First-principles data

crystal, space group, case, method, result, expt.
LiVO3, "R3, rhombohedral", -, r2SCAN+rVV10, crystallographic density Dx 3.34 g/cm^3; cohesive energy per atom 5.50 eV atom⁻¹, "LiVO3 (C2/c): density 3.005 g/cm³ (single crystal, Archimedes)"
Fe4VO8, "C2/m, monoclinic", -, r2SCAN+U, crystallographic density Dx 4.67 g/cm^3; E_compound − E_competing phases 97 meV/atom, -
SmPb2Sn, "P4/mmm, tetragonal", -, r2SCAN meta-GGA, crystallographic density Dx 10.02 g/cm^3; E_compound − E_competing phases 37 meV/atom; density of states at the Fermi level 0.59 per eV per atom, -
CsCa(OH)3, "R3c, rhombohedral", -, r2SCAN+rVV10, crystallographic density Dx 3.56 g/cm^3; cohesive energy per atom 4.14 eV atom⁻¹, -
LaOs3B2, P6/mmm, -, DFT (PBE), crystallographic density Dx 14.48 g/cm^3; E_compound − E_competing phases 119 meV/atom; cohesive energy per atom 7.24 eV atom⁻¹; density of states at the Fermi level 0.60 per eV per atom, -
ZnMnTc2O6, "R3, rhombohedral", -, r2SCAN+U, crystallographic density Dx 6.31 g/cm^3; E_compound − E_competing phases 27 meV/atom, -
AgMnSnS4, "Imma, orthorhombic", -, r2SCAN meta-GGA, crystallographic density Dx 4.63 g/cm^3; E_compound − E_competing phases -2 meV/atom; cohesive energy per atom 3.61 eV atom⁻¹, -
ZnMoO4, "P3_121, trigonal", -, r2SCAN meta-GGA, crystallographic density Dx 3.53 g/cm^3; E_compound − E_competing phases 35 meV/atom; cohesive energy per atom 5.03 eV atom⁻¹, ZnMoO4 (P-1): density 4.34 g/cm³
Ni2CuZn, I-4m2, -, r2SCAN meta-GGA, crystallographic density Dx 9.11 g/cm^3; E_compound − E_competing phases 50 meV/atom; cohesive energy per atom 3.74 eV atom⁻¹; density of states at the Fermi level 0.70 per eV per atom, -
fergusonite ErNbO4, -, -, r2SCAN meta-GGA, crystallographic density Dx 7.48 g/cm^3; E_compound − E_competing phases -112 meV/atom, -
BaAl2Te4, I422, -, r2SCAN+rVV10, crystallographic density Dx 4.74 g/cm^3; E_compound − E_competing phases 9 meV/atom; cohesive energy per atom 3.87 eV atom⁻¹, -
Ag2MnTe2, "Ibam, orthorhombic", -, DFT (PBE), crystallographic density Dx 7.50 g/cm^3; E_compound − E_competing phases 18 meV/atom; cohesive energy per atom 2.86 eV atom⁻¹; density of states at the Fermi level 0.10 per eV per atom, -
PbHfF6, "R-3m, rhombohedral", -, r2SCAN meta-GGA, crystallographic density Dx 7.23 g/cm^3; cohesive energy per atom 5.27 eV atom⁻¹, -
LiBeN, "P2_1/c, monoclinic", -, r2SCAN meta-GGA, crystallographic density Dx 1.98 g/cm^3; cohesive energy per atom 4.35 eV atom⁻¹, -
Li11Mg2N5, R3m, -, r2SCAN meta-GGA, crystallographic density Dx 1.96 g/cm^3; E_compound − E_competing phases 46 meV/atom; cohesive energy per atom 2.99 eV atom⁻¹, -
PaSbTe, P4/nmm, no spin, r2SCAN+rVV10, crystallographic density Dx 9.63 g/cm^3; cohesive energy per atom 4.85 eV atom⁻¹; density of states at the Fermi level 2.027 per eV per atom, -
CeIr2GaSi, "P4/nmm, tetragonal", -, DFT (PBE), crystallographic density Dx 11.61 g/cm^3; cohesive energy per atom 6.17 eV atom⁻¹; density of states at the Fermi level 1.26 per eV per atom, -
La2LuYO6, "P2_1/c, monoclinic", -, DFT (PBE), crystallographic density Dx 6.96 g/cm^3; E_compound − E_competing phases 25 meV/atom; cohesive energy per atom 7.02 eV atom⁻¹, -
RbCrO2, P63/mmc, -, r2SCAN+rVV10, crystallographic density Dx 5.50 g/cm^3; E_compound − E_competing phases 17 meV/atom; cohesive energy per atom 4.66 eV atom⁻¹, -
MnAs2O6, "P-31m, trigonal", -, r2SCAN+U, crystallographic density Dx 5.29 g/cm^3, -
ZnHfF6, "Fm-3m, cubic", -, DFT (PBE), crystallographic density Dx 4.41 g/cm^3; E_compound − E_competing phases -44 meV/atom; cohesive energy per atom 5.04 eV atom⁻¹, -
Cu2MnF6, P-3m1, -, DFT (PBE), crystallographic density Dx 2.53 g/cm^3; E_compound − E_competing phases 94 meV/atom; cohesive energy per atom 3.74 eV atom⁻¹, -
cubic perovskite RbPdF3, -, -, r2SCAN meta-GGA, crystallographic density Dx 5.20 g/cm^3; E_compound − E_competing phases -36 meV/atom; cohesive energy per atom 3.64 eV atom⁻¹, "density 5.16 g/cm³ (cubic perovskite, single crystal, pycnometry)"
MnInBr3, "Pnma, orthorhombic", -, r2SCAN+U, crystallographic density Dx 4.57 g/cm^3; E_compound − E_competing phases 0 meV/atom, -
Na2WF8, "I422, tetragonal", without spin polarization, r2SCAN meta-GGA, crystallographic density Dx 3.41 g/cm^3; cohesive energy per atom 4.48 eV atom⁻¹, -
Cs2AgBiI6 double perovskite, -, -, DFT (PBE), crystallographic density Dx 4.86 g/cm^3; E_compound − E_competing phases 30 meV/atom; cohesive energy per atom 2.31 eV atom⁻¹, -
NpIr2Si2, "I4/mmm, tetragonal", -, r2SCAN meta-GGA, crystallographic density Dx 13.43 g/cm^3; E_compound − E_competing phases -120 meV/atom; cohesive energy per atom 6.62 eV atom⁻¹; density of states at the Fermi level 0.52 per eV per atom, -
NaCaF3, "Im-3, cubic", -, r2SCAN meta-GGA, crystallographic density Dx 2.67 g/cm^3; E_compound − E_competing phases 103 meV/atom; cohesive energy per atom 4.78 eV atom⁻¹, -
HfZrSi2Se2, P4/nmm, -, r2SCAN meta-GGA, crystallographic density Dx 7.19 g/cm^3; E_compound − E_competing phases 1 meV/atom; cohesive energy per atom 5.56 eV atom⁻¹; density of states at the Fermi level 0.08 per eV per atom, -
CrVO5, P4/n, -, r2SCAN+U, crystallographic density Dx 3.44 g/cm^3, -
Ag3Au5Se4, "P-1, triclinic", -, r2SCAN+rVV10, crystallographic density Dx 9.65 g/cm^3; E_compound − E_competing phases 54 meV/atom; cohesive energy per atom 3.33 eV atom⁻¹, -
FeMoO3(AsO4), "R3, rhombohedral", -, r2SCAN meta-GGA, crystallographic density Dx 3.43 g/cm^3; E_compound − E_competing phases 27 meV/atom; cohesive energy per atom 4.98 eV atom⁻¹, -